Calculated properties

We ran transition-state theory on optB88-vdW//r²SCAN+rVV10 on the reaction HfCp2Me2 → C12H15Hf* + H* (by C-H scission; HfCp2Me2 = bis(cyclopentadienyl)dimethylhafnium) at a full inhibitor layer of butanethiol (bound by BuSH → C4H9S* + ½ H2; 5.7 per nm²) on bare (0001) face of ruthenium (1.57 nm² cell, gas at 10 Pa) (remark: not checked against measurements; from a constrained structure, not a true saddle; the final products' energy is unknown; the inhibitors move aside, over an unknown barrier; with estimated vibrations) and found that its log10(net TOF / s⁻¹) at 150 °C, without competing reactions is -60.1, its log10(net TOF / s⁻¹) at 250 °C, without competing reactions is -49.3 and its log10(net TOF / s⁻¹) at 350 °C, without competing reactions is -41.9.

When the reaction RuO4 → RuO3(Cl)* + O* (insertion of its Ru=O into the surface's bond to Cl, with what it took from the surface in brackets, in which further bonds part too) on half-monolayer Cl adsorbed in the fourfold hollows of Cu(100) (c(2×2) overlayer) (1.01 nm² cell) is calculated with r²SCAN+rVV10 (remark: this method missed its lab check on barriers; a higher saddle may lie on the way; the saddle may be that of another motion), the energy barrier with respect to the adsorbed state is 0.79 eV and the energy of the transition state with respect to the separated reactants is 0.43 eV.

We ran transition-state theory on ωB97M-V//r²SCAN+rVV10 on the reaction Ru(tmm)(CO)3 → Ru(tmm)(CO)2* + CO (Ru(tmm)(CO)3 = tricarbonyl(trimethylenemethane)ruthenium) on bare a-HfO<sub>2</sub> (1.19 nm² cell, gas at 10 Pa) (remark: r2SCAN+rVV10 missed its lab check on sticking probabilities; one patch of a glass that a learned potential made; the adsorbed molecule has a nearly broken bond) and found that its log10(net TOF / s⁻¹) at 150 °C, without competing reactions is -3.3, its log10(net TOF / s⁻¹) at 250 °C, without competing reactions is -2.9, its log10(net TOF / s⁻¹) at 350 °C, without competing reactions is -2.5 and its log10(net TOF / s⁻¹) at 450 °C, without competing reactions is -2.3.

When MoCl5 adsorbed on a full inhibitor layer of imidazole (bound by imidazole → C3H3N2* + ½ H2; 3.9 per nm²), less one molecule per cell, on TiN(100) (clean surface) (1.78 nm² cell) is calculated with rev-vdW-DF2//r²SCAN+rVV10 (remark: not checked against measurements; the inhibitors move aside, over an unknown barrier), the energy change on adsorption of the intact molecule (negative if bound) is -4.08 eV.

We ran transition-state theory on rev-vdW-DF2//r²SCAN+rVV10 on the reaction [C6H5O]* + Ru(EtCp)2 → EtCp* + [C6H5O]Ru(EtCp) (Ru(EtCp)2 = bis(ethylcyclopentadienyl)ruthenium) at a full inhibitor layer of phenol (bound by phenol + OH* → C6H5O* + H2O; 4.1 per nm²) on a-SiO<sub>2</sub> with a surface OH coverage of 4.1 per nm² (1.45 nm² cell, gas at 10 Pa) (remark: not checked against measurements; from a constrained structure, not a true saddle; one patch of a glass that a learned potential made; the final products' energy is unknown; the slab has a lower form; with estimated vibrations) and found that its log10(net TOF / s⁻¹) at 150 °C, without competing reactions is -63.6, its log10(net TOF / s⁻¹) at 250 °C, without competing reactions is -52.1 and its log10(net TOF / s⁻¹) at 350 °C, without competing reactions is -44.2.

When the reaction HfI4 → HfI3* + I* at a full inhibitor layer of butanethiol (bound by BuSH → C4H9S* + ½ H2; 6.1 per nm²) on bare (110) face of tungsten (1.48 nm² cell, gas at 10 Pa) is calculated with transition-state theory on r²SCAN+rVV10 (remark: not checked against measurements; from a constrained structure, not a true saddle; the inhibitors move aside, over an unknown barrier; with estimated vibrations), the log10 of the attempt frequency for reaction from the adsorbed state in s⁻¹ at 250 °C is 12.1 and the log10 of the forward rate constant from the adsorbed state (s⁻¹) at 250 °C is -26.3.

When the reaction O-[C4H11Si]* + MoO2Cl2 → O-MoOCl2(O[C4H11Si])* at a full inhibitor layer of butylsilane (bound by SiH3(nBu) + H* → SiC4H11* + H2; 2.7 per nm²) on a-Al<sub>2</sub>O<sub>3</sub> with a surface OH coverage of 7.2 per nm² (1.11 nm² cell) is calculated with ωB97M-V//r²SCAN+rVV10 (remark: not checked against measurements; one patch of a glass that a learned potential made; the slab has a lower form), the reaction energy to the adsorbed products, relative to the separated reactants is -0.98 eV.

When the reaction Hf(NMe2)4 → C8H23HfN4* + H* (by C-H scission, on the surface's metal atoms; Hf(NMe2)4 = tetrakis(dimethylamido)hafnium) at a full inhibitor layer of aniline (bound by aniline → C6H6N* + ½ H2; 3.9 per nm²) on Mo(110), with half a layer of O in threefold hollows (2×1) (1.82 nm² cell) is calculated with r²SCAN+rVV10 (remark: the inhibitors move aside, over an unknown barrier), the q<sub>Bader</sub> of the reacting C atom at the transition state is 0.60 e and the q<sub>Bader</sub> of the reacting H atom at the transition state is -0.32 e.